Relaxed structures from a DFT study of Ga on In's site at the In core of the 30° Shockley partial in InP (F-43m)

They can include metastable forms and reference structures, such as a clean host or a free molecule. Learned potentials proposed many of the starting structures, and made any amorphous part.

The defect in the dipole's cell (GaIn287P288, charge -2), relaxed in r2SCAN:
576
Lattice="22.3452 -20.4671 0.9988 21.172 20.4671 -0.9253 0 0 16.707" pbc="T T T"
P 13.005 9.796 -0.406
In 27.55 7.217 -0.252
P 27.515 9.773 -0.253
In 15.431 10.643 -0.277
In 29.911 10.638 -0.336
P 15.46 13.208 -0.253
P 17.895 6.389 -0.226
P 25.144 6.374 -0.193
In 20.314 7.227 -0.189
P 20.285 9.783 -0.203
In 22.698 10.628 -0.198
P 22.699 13.185 -0.157
In 17.887 14.047 -0.169
In 25.105 14.035 -0.193
In 25.219 3.818 -0.134
P 17.959 16.605 -0.073
P 25.131 16.59 -0.106
In 20.383 17.471 -0.05
In 15.859 0.44 0.036
In 22.945 0.413 0.024
P 13.521 -0.483 0.141
In 28.007 -2.971 0.23
In 13.55 -3.036 0.295
P 32.981 -3.727 0.362
In 11.179 -6.568 0.488
In 32.95 -6.308 0.481
P 11.227 -4.053 0.499
P 8.741 -7.288 0.625
In 6.349 -3.007 0.746
In 35.418 -2.921 0.859
P 6.391 -0.444 0.881
In 4.057 0.469 1.001
P 42.941 -0.436 1.103
In 40.542 0.425 1.166
P 4.403 3.004 1.249
P 35.622 -0.393 1.3
In 6.858 3.833 1.309
P 6.921 6.392 1.419
In 35.923 3.884 1.526
P 9.973 -0.639 1.646
P 35.969 6.435 1.563
In 9.361 7.211 1.616
P 11.891 2.922 1.719
P 33.52 3.121 1.689
In 31.156 7.264 1.694
P 31.137 9.814 1.729
In 11.794 10.68 1.664
In 14.302 3.825 1.846
P 14.243 6.385 1.763
P 28.767 6.38 1.826
P 16.65 9.793 1.823
In 26.313 10.625 1.843
In 28.834 3.82 1.885
P 21.526 6.377 1.906
In 16.666 7.233 1.851
In 23.937 7.223 1.896
P 23.905 9.779 1.887
In 19.072 10.635 1.883
P 19.088 13.195 1.923
P 26.306 13.181 1.881
In 21.504 14.046 1.94
P 31.267 -0.451 1.972
P 19.188 2.976 1.956
P 26.434 2.969 1.955
In 21.599 3.821 1.971
P 21.562 16.605 2.035
In 23.975 17.469 2.007
P 24.192 -0.439 2.105
In 12.245 0.411 2.145
In 19.351 0.426 2.134
In 26.597 0.415 2.06
P 16.952 -0.429 2.184
P 19.521 -17.483 2.303
In 21.93 -16.621 2.254
P 22.003 -14.062 2.337
In 24.42 -13.211 2.342
In 21.999 -6.391 2.338
P 21.934 -3.836 2.261
In 17.104 -2.982 2.298
In 24.348 -2.991 2.267
In 33.51 0.657 2.343
In 17.2 -13.195 2.402
P 24.445 -10.651 2.371
P 17.203 -10.641 2.428
In 19.611 -9.794 2.376
In 26.867 -9.805 2.415
P 19.587 -7.238 2.357
P 26.858 -7.245 2.383
In 14.755 -6.409 2.448
P 14.712 -3.854 2.408
P 29.235 -3.834 2.353
In 31.656 -2.948 2.39
In 29.281 -6.391 2.458
In 9.965 -3.102 2.486
P 31.726 -10.678 2.558
In 12.377 -9.826 2.568
P 12.36 -7.276 2.611
P 34.162 -7.21 2.598
In 7.536 -6.439 2.722
In 36.597 -6.394 2.832
P 7.561 -3.889 2.784
In 7.824 0.427 2.815
P 36.657 -3.835 2.929
In 39.103 -3.008 3.027
P 2.963 -0.438 3.107
P 39.367 -0.459 3.249
In 0.572 0.435 3.165
In 36.979 0.375 3.368
P 8.132 2.929 3.38
P 37.095 2.96 3.58
In 10.591 3.725 3.749
P 10.583 6.312 3.725
In 34.776 7.266 3.669
In 32.381 3.982 3.807
P 32.348 6.51 3.798
In 12.999 7.216 3.834
P 13.005 9.792 3.771
In 29.932 10.645 3.831
In 27.561 7.232 3.917
P 27.528 9.788 3.921
In 15.429 10.642 3.905
P 15.453 13.206 3.935
P 15.528 2.971 3.972
P 30.037 2.966 3.964
In 17.953 3.819 4.028
In 25.224 3.82 4.037
P 17.887 6.378 3.952
P 25.156 6.377 3.98
In 20.306 7.223 3.989
P 20.286 9.782 3.972
In 22.7 10.634 3.978
P 22.713 13.194 4.018
In 17.878 14.045 4.016
In 25.124 14.051 3.983
In 30.124 0.387 4.103
P 22.822 2.969 4.064
P 17.94 16.602 4.123
P 25.189 16.612 4.067
In 20.361 17.465 4.135
P 27.734 -0.451 4.196
P 20.592 -0.437 4.208
In 15.661 0.424 4.235
In 22.988 0.418 4.187
P 23.123 -17.474 4.341
In 25.546 -16.614 4.344
In 20.723 -2.989 4.345
In 18.313 -16.629 4.402
P 25.627 -14.055 4.435
In 20.796 -13.21 4.432
P 23.209 -7.243 4.434
In 18.381 -6.395 4.449
P 18.322 -3.841 4.38
P 25.566 -3.845 4.376
In 27.986 -2.994 4.417
P 13.224 -0.438 4.367
P 18.388 -14.067 4.477
In 28.054 -13.209 4.5
P 20.813 -10.65 4.463
P 28.091 -10.645 4.515
In 16.004 -9.801 4.529
In 23.228 -9.801 4.456
P 15.979 -7.251 4.52
In 25.629 -6.401 4.46
P 32.989 -3.724 4.541
In 13.48 -2.987 4.474
P 13.604 -10.658 4.626
In 30.519 -9.792 4.627
P 30.533 -7.218 4.566
In 11.116 -6.362 4.673
In 32.953 -6.308 4.658
P 11.062 -3.772 4.693
P 8.737 -7.268 4.799
In 6.434 -3.001 4.915
In 35.453 -2.967 5.031
P 6.73 -0.442 5.007
In 4.286 0.427 5.143
In 33.592 0.652 5.139
P 42.873 -0.442 5.301
In 40.483 0.428 5.387
P 4.44 2.983 5.415
P 35.836 -0.469 5.503
In 6.881 3.816 5.464
P 6.932 6.38 5.583
In 35.951 3.894 5.686
P 35.979 6.442 5.746
In 9.365 7.208 5.784
In 11.794 10.678 5.839
P 11.842 2.883 5.924
P 33.564 3.103 5.869
P 14.23 6.362 5.944
In 31.144 7.289 5.908
P 31.132 9.832 5.917
In 14.271 3.794 6.036
In 28.818 3.829 6.031
P 28.76 6.388 6.003
In 16.656 7.22 6.028
P 16.648 9.783 6.001
In 26.313 10.619 6.018
P 19.194 2.975 6.128
P 26.422 2.969 6.133
In 21.605 3.82 6.144
P 21.529 6.375 6.079
In 23.94 7.219 6.068
P 23.904 9.775 6.061
In 19.07 10.629 6.059
P 19.093 13.188 6.097
P 26.301 13.173 6.062
In 21.508 14.045 6.112
P 31.467 -0.38 6.182
P 21.572 16.604 6.202
In 23.982 17.478 6.165
P 16.972 -0.437 6.282
P 24.157 -0.445 6.304
In 19.367 0.425 6.269
In 26.548 0.415 6.275
In 21.917 -16.617 6.435
P 21.928 -3.839 6.448
P 19.506 -17.48 6.483
P 21.998 -14.058 6.515
In 24.414 -13.201 6.521
P 24.446 -10.642 6.547
P 19.584 -7.238 6.543
In 21.996 -6.394 6.52
P 14.712 -3.859 6.535
P 29.259 -3.813 6.528
In 17.104 -2.988 6.455
In 24.34 -2.996 6.45
In 17.208 -13.191 6.579
P 17.205 -10.638 6.614
In 19.613 -9.794 6.558
In 26.869 -9.797 6.595
P 26.866 -7.235 6.559
In 14.76 -6.413 6.606
In 29.291 -6.376 6.634
In 31.682 -2.905 6.569
In 12.094 0.395 6.561
P 31.727 -10.682 6.733
In 12.377 -9.827 6.706
P 12.362 -7.279 6.701
P 34.158 -7.213 6.776
In 7.531 -6.457 6.909
In 9.928 -3.097 6.92
In 36.591 -6.396 7.024
P 7.531 -3.91 7.003
P 36.639 -3.837 7.141
In 39.078 -2.991 7.218
P 2.995 -0.426 7.199
In 7.681 0.447 7.237
In 0.598 0.435 7.29
P 39.29 -0.438 7.477
In 36.894 0.456 7.636
P 8.087 2.966 7.581
P 9.93 -0.631 7.753
P 37.093 3.01 7.773
In 34.762 7.279 7.846
In 10.562 3.745 7.94
P 10.574 6.326 7.905
P 13.004 9.794 7.947
In 32.37 3.889 7.968
P 32.357 6.445 7.969
In 12.995 7.22 8.009
In 29.913 10.635 8.018
P 15.558 2.973 8.145
P 30 3.001 8.132
P 17.896 6.388 8.127
In 27.551 7.218 8.1
P 20.286 9.782 8.149
P 27.516 9.773 8.1
In 15.431 10.639 8.082
P 15.462 13.203 8.114
In 30.192 0.455 8.221
P 22.815 2.966 8.245
In 17.969 3.835 8.2
In 25.22 3.817 8.219
P 25.145 6.373 8.16
In 20.314 7.226 8.163
In 22.699 10.627 8.153
P 22.7 13.184 8.196
In 17.887 14.046 8.188
In 25.106 14.034 8.159
P 25.132 16.589 8.246
P 27.797 -0.433 8.348
P 17.96 16.604 8.287
In 20.384 17.47 8.307
P 20.543 -0.433 8.395
In 15.858 0.44 8.389
In 22.948 0.413 8.38
P 23.132 -17.476 8.507
In 25.556 -16.616 8.503
In 20.705 -2.985 8.524
P 13.52 -0.482 8.494
In 18.325 -16.621 8.591
P 25.63 -14.058 8.601
In 20.8 -13.207 8.613
P 20.819 -10.648 8.641
In 23.233 -9.798 8.636
P 23.217 -7.241 8.612
In 18.365 -6.39 8.628
In 25.635 -6.394 8.636
P 18.298 -3.834 8.559
P 25.577 -3.838 8.551
In 13.55 -3.035 8.649
In 27.996 -2.979 8.586
P 18.392 -14.061 8.658
In 28.06 -13.222 8.667
P 28.091 -10.655 8.689
In 15.987 -9.797 8.706
P 15.958 -7.241 8.701
P 30.528 -7.224 8.743
P 32.973 -3.735 8.721
P 13.577 -10.632 8.803
In 30.518 -9.798 8.803
In 11.18 -6.568 8.842
In 32.947 -6.315 8.837
P 11.227 -4.053 8.853
P 8.741 -7.29 8.979
In 6.35 -3.007 9.098
In 35.408 -2.915 9.218
P 6.391 -0.444 9.234
In 4.058 0.468 9.355
P 42.943 -0.438 9.467
In 40.543 0.421 9.542
P 4.403 3.004 9.602
P 35.585 -0.383 9.67
In 6.859 3.832 9.663
P 6.921 6.392 9.774
In 35.921 3.886 9.884
P 35.969 6.436 9.917
P 9.971 -0.64 10.004
In 9.361 7.21 9.97
In 11.795 10.678 10.017
P 11.89 2.922 10.072
P 33.524 3.107 10.061
P 14.243 6.384 10.116
In 31.152 7.274 10.066
P 31.135 9.821 10.091
In 14.301 3.824 10.199
In 28.824 3.828 10.242
P 28.763 6.387 10.184
In 16.667 7.23 10.206
In 23.937 7.222 10.248
P 16.652 9.79 10.18
P 23.905 9.779 10.239
In 19.073 10.633 10.237
In 26.313 10.625 10.195
P 26.307 13.181 10.233
P 31.272 -0.449 10.347
P 19.187 2.975 10.309
P 26.428 2.969 10.312
In 21.598 3.821 10.324
P 21.526 6.376 10.259
P 19.091 13.192 10.277
In 21.506 14.044 10.294
In 26.592 0.415 10.433
P 21.566 16.602 10.389
In 23.978 17.468 10.361
P 16.951 -0.429 10.538
P 24.188 -0.44 10.466
In 12.245 0.411 10.498
In 19.35 0.425 10.488
In 21.933 -16.621 10.609
P 21.933 -3.837 10.616
In 24.346 -2.991 10.624
P 19.526 -17.485 10.66
P 22.004 -14.063 10.693
In 24.421 -13.211 10.696
P 24.444 -10.651 10.726
In 19.611 -9.794 10.73
P 19.586 -7.239 10.712
P 26.856 -7.246 10.737
In 21.998 -6.392 10.693
P 29.229 -3.837 10.707
In 17.104 -2.982 10.653
In 31.647 -2.949 10.745
In 17.2 -13.195 10.755
P 17.203 -10.641 10.782
In 26.866 -9.806 10.769
In 14.755 -6.408 10.803
In 29.278 -6.394 10.811
P 14.712 -3.853 10.762
In 9.965 -3.103 10.84
In 33.495 0.662 10.805
P 31.727 -10.679 10.913
In 12.377 -9.823 10.924
P 12.36 -7.274 10.966
P 34.163 -7.212 10.952
In 7.536 -6.439 11.075
P 7.561 -3.889 11.137
In 36.592 -6.383 11.191
In 7.824 0.427 11.169
P 36.646 -3.819 11.294
In 39.097 -3.008 11.382
P 2.968 -0.439 11.462
In 0.579 0.435 11.522
P 39.335 -0.456 11.618
In 36.943 0.381 11.74
P 8.132 2.929 11.734
P 37.103 2.962 11.929
In 34.775 7.263 12.024
In 10.591 3.725 12.103
P 10.584 6.313 12.08
P 13.006 9.792 12.125
In 32.381 3.97 12.17
P 32.349 6.499 12.161
In 13 7.216 12.187
In 29.928 10.652 12.189
P 15.527 2.971 12.325
P 30.031 2.974 12.316
P 17.888 6.376 12.306
P 25.152 6.379 12.334
In 20.307 7.222 12.342
In 27.556 7.236 12.273
P 20.287 9.781 12.326
P 27.525 9.792 12.276
In 15.429 10.643 12.258
In 22.701 10.632 12.331
P 15.455 13.209 12.286
In 25.125 14.05 12.337
P 22.818 2.97 12.419
In 17.953 3.818 12.382
In 25.219 3.822 12.393
P 22.715 13.192 12.371
In 17.881 14.044 12.368
P 25.19 16.611 12.421
In 22.982 0.418 12.544
In 30.148 0.399 12.474
P 17.943 16.601 12.473
In 20.364 17.464 12.486
P 20.588 -0.438 12.563
P 27.755 -0.442 12.561
In 15.66 0.424 12.588
P 23.127 -17.474 12.696
In 25.549 -16.612 12.698
P 18.321 -3.843 12.734
P 25.571 -3.841 12.731
In 20.722 -2.99 12.7
P 13.223 -0.438 12.721
In 18.32 -16.627 12.756
P 18.388 -14.065 12.831
P 25.628 -14.054 12.789
In 20.796 -13.208 12.786
P 20.814 -10.649 12.817
In 23.229 -9.799 12.811
P 23.212 -7.241 12.789
In 18.38 -6.397 12.804
In 25.632 -6.397 12.815
In 13.48 -2.987 12.829
In 27.991 -2.986 12.773
In 28.055 -13.207 12.854
P 28.091 -10.643 12.869
In 16.003 -9.804 12.883
P 15.978 -7.253 12.874
P 30.532 -7.216 12.919
P 32.984 -3.73 12.886
P 13.603 -10.661 12.98
In 30.519 -9.79 12.982
In 11.116 -6.362 13.028
In 32.953 -6.311 13.011
P 11.062 -3.772 13.048
P 8.735 -7.262 13.154
In 6.435 -3.001 13.268
In 35.422 -2.917 13.378
P 6.733 -0.442 13.361
In 4.29 0.428 13.497
Ga 33.58 0.688 13.482
P 42.873 -0.443 13.653
In 40.484 0.431 13.736
P 35.667 -0.384 13.845
P 4.441 2.984 13.769
In 6.883 3.817 13.818
P 6.933 6.382 13.937
In 35.934 3.86 14.03
P 35.965 6.415 14.098
In 9.366 7.211 14.137
P 33.567 2.976 14.184
In 11.796 10.681 14.192
P 11.842 2.884 14.278
P 14.231 6.362 14.298
In 31.142 7.291 14.261
P 31.13 9.833 14.271
In 14.272 3.794 14.39
In 28.814 3.833 14.385
P 21.528 6.376 14.434
P 28.757 6.392 14.356
In 16.656 7.22 14.381
In 23.938 7.22 14.423
P 16.649 9.783 14.352
P 23.903 9.776 14.416
In 19.071 10.628 14.412
In 26.311 10.62 14.374
P 19.095 13.187 14.45
P 26.3 13.174 14.417
P 31.602 -0.314 14.493
P 19.192 2.975 14.483
P 26.419 2.971 14.486
In 21.603 3.82 14.499
In 21.509 14.044 14.465
In 23.984 17.477 14.518
P 16.97 -0.438 14.635
In 19.364 0.425 14.623
In 26.547 0.417 14.63
P 21.573 16.603 14.554
P 24.157 -0.445 14.657
P 19.51 -17.479 14.837
In 21.92 -16.614 14.789
P 21.929 -3.841 14.802
In 17.103 -2.989 14.809
In 24.342 -2.995 14.805
P 22.001 -14.055 14.869
In 17.195 -13.206 14.932
In 24.416 -13.196 14.874
P 24.451 -10.636 14.901
In 19.608 -9.799 14.911
In 26.875 -9.786 14.949
P 19.583 -7.243 14.896
P 26.879 -7.222 14.913
In 21.995 -6.396 14.874
P 14.712 -3.861 14.889
P 29.286 -3.783 14.88
In 31.713 -2.859 14.91
In 12.098 0.397 14.917
P 17.2 -10.649 14.967
In 14.76 -6.414 14.96
In 29.305 -6.353 14.987
P 31.729 -10.679 15.087
In 12.377 -9.828 15.06
P 12.362 -7.28 15.055
P 34.161 -7.209 15.129
In 7.529 -6.454 15.264
In 9.928 -3.099 15.274
In 36.59 -6.377 15.365
P 7.53 -3.908 15.358
P 36.635 -3.813 15.471
In 39.081 -2.988 15.564
P 2.998 -0.427 15.55
In 0.602 0.436 15.639
In 7.681 0.448 15.592
P 39.27 -0.433 15.81
In 36.868 0.455 15.947
P 8.088 2.967 15.935
P 9.93 -0.63 16.104
P 37.091 3.007 16.121
In 34.761 7.271 16.196
In 10.563 3.745 16.294
In 32.387 3.856 16.277
P 10.574 6.327 16.259
P 32.363 6.419 16.304
In 12.996 7.221 16.363
In 30.232 0.455 16.529
P 15.558 2.974 16.499
P 30.007 2.999 16.475
P 22.814 2.967 16.599
In 17.969 3.835 16.554
P 20.54 -0.433 16.747
P 27.824 -0.425 16.685
P 23.133 -17.475 16.86
In 18.321 -16.62 16.941
In 25.557 -16.614 16.856
P 18.298 -3.836 16.912
P 25.586 -3.832 16.903
In 20.704 -2.985 16.876
P 18.39 -14.06 17.011
P 25.631 -14.056 16.954
In 20.798 -13.206 16.965
In 28.061 -13.219 17.02
P 28.093 -10.651 17.042
P 20.82 -10.647 16.994
In 23.234 -9.796 16.989
P 23.221 -7.238 16.964
In 18.364 -6.392 16.981
In 25.64 -6.39 16.988
In 15.986 -9.801 17.059
P 15.957 -7.245 17.053
P 30.532 -7.217 17.095
P 13.576 -10.639 17.155
In 30.519 -9.793 17.155
